At the HSE06 (partly with r²SCAN force constants) + T-matrix level, interstitial Al in zinc-blende InP (F-43m) (charge +2, 1 unpaired electron) (remark: not checked against measurements; the defect's scattering is probably a little low; a charged defect's resonance can depend on the cell's size; leaves out scattering by the defect's spin or reorientation) shows a lowest resonant phonon-scattering frequency, sharp or broad, from the scattering phase shifts of 2.5 THz.
According to r²SCAN + T-matrix, a Ba atom occupying a C lattice site (Ba_C) in zincblende SiC (defect charge of +4) (remark: not checked against measurements; the defect's scattering is probably a little low; a charged defect's resonance can depend on the cell's size) has a lowest resonant phonon-scattering frequency, sharp or broad, from the scattering phase shifts of 2.2 THz.
At the r²SCAN + T-matrix level, an Er atom occupying an Al lattice site (Er_Al) in 2H-AlN (charge state q = 0) (remark: not checked against measurements) shows a lowest resonant phonon-scattering frequency, sharp or broad, from the scattering phase shifts of 2.9 THz.
According to PBEsol (partly with r²SCAN force constants) + T-matrix, a Bi atom occupying a Ga lattice site (Bi_Ga) in wurtzite GaN (charge state q = 0) (remark: not checked against measurements) has a lowest resonant phonon-scattering frequency, sharp or broad, from the scattering phase shifts of 2.1 THz.
According to PBEsol (partly with r²SCAN force constants) + T-matrix, an Al interstitial (Al_i) in zincblende BP (defect charge of +3) (remark: not checked against measurements; from a small supercell, whose images affect the defect strongly) has a lowest resonant phonon-scattering frequency, sharp or broad, from the scattering phase shifts of 9.5 THz.
At the PBEsol (partly with r²SCAN force constants) + T-matrix level, a vacancy on O's site in rutile GeO2 (charge state q = 0) (remark: not checked against measurements; a lower structure may have been missed; this charge state may not be the stable one) shows a lowest resonant phonon-scattering frequency, sharp or broad, from the scattering phase shifts of 2.8 THz.
According to HSE06 (partly with r²SCAN force constants) + T-matrix, a Zn interstitial (Zn_i) in alpha-Ga2O3 (R-3c) (defect charge of +2) (remark: not checked against measurements; the defect's scattering is probably a little low; a charged defect's resonance can depend on the cell's size) has a lowest resonant phonon-scattering frequency, sharp or broad, from the scattering phase shifts of 3.0 THz.
At the r²SCAN + T-matrix level, O on As's site in zinc-blende GaAs (F-43m) (charge -1, O relaxed off the site) (remark: not checked against measurements; the defect's scattering is probably a little low; a charged defect's resonance can depend on the cell's size; rough, as a distortion around the defect is nearly unstable) shows a lowest resonant phonon-scattering frequency, sharp or broad, from the scattering phase shifts of 1.1 THz.
At the r²SCAN + T-matrix level, Bi on Si's site in zinc-blende GeSi (F-43m) (ordered model, charge +1) (remark: not checked against measurements; the real, disordered material conducts heat much less well) shows a lowest resonant phonon-scattering frequency, sharp or broad, from the scattering phase shifts of 1.8 THz.
At the HSE06 (partly with r²SCAN force constants) + T-matrix level, a F atom occupying an O lattice site (F_O) in bromellite (BeO) (defect charge of +1) (remark: not checked against measurements; the defect's scattering is probably a little low; a charged defect's resonance can depend on the cell's size) shows a lowest resonant phonon-scattering frequency, sharp or broad, from the scattering phase shifts of 6.8 THz.
At the HSE06 (partly with r²SCAN force constants) + T-matrix level, Gd on In's site in ZnInGaO4 (R3m) (ordered model, neutral) (remark: not checked against measurements; the real, disordered material conducts heat much less well) shows a lowest resonant phonon-scattering frequency, sharp or broad, from the scattering phase shifts of 2.1 THz.
At the PBEsol (partly with r²SCAN force constants) + T-matrix level, a Ca atom occupying an Al lattice site (Ca_Al) in α-Al2O3 (R-3c) (defect charge of -1) (remark: not checked against measurements; the defect's scattering is probably a little low; a charged defect's resonance can depend on the cell's size) shows a lowest resonant phonon-scattering frequency, sharp or broad, from the scattering phase shifts of 5.1 THz.
At the HSE06 (partly with r²SCAN force constants) + T-matrix level, W on C's site in C (Fd-3m) (charge -1, 1 unpaired electron) (remark: not checked against measurements; leaves out scattering by the defect's spin or reorientation; rough, as its electronic state depends on the k-points; the force constants are rough) shows a lowest resonant phonon-scattering frequency, sharp or broad, from the scattering phase shifts of 4.0 THz.
At the PBEsol (partly with r²SCAN force constants) + T-matrix level, a La atom occupying an In lattice site (La_In) in wurtzite InN (charge state q = 0) (remark: not checked against measurements; the host's gap nearly or wholly closes in this functional) shows a lowest resonant phonon-scattering frequency, sharp or broad, from the scattering phase shifts of 2.1 THz.
At the r²SCAN + T-matrix level, a Fe interstitial (Fe_i) in Ge-I (q = +1, spin state 2S = 3) (remark: not checked against measurements; leaves out scattering by the defect's spin or reorientation; rough, as its electronic state depends on the k-points; rough, as an atom is too loosely held to be harmonic) shows a lowest resonant phonon-scattering frequency, sharp or broad, from the scattering phase shifts of 1.0 THz.
According to r²SCAN + T-matrix, a Mg atom occupying a Sn lattice site (Mg_Sn) in rutile SnO2 (defect charge of -2) (remark: not checked against measurements; the defect's scattering is probably a little low; a charged defect's resonance can depend on the cell's size) has a lowest resonant phonon-scattering frequency, sharp or broad, from the scattering phase shifts of 4.7 THz.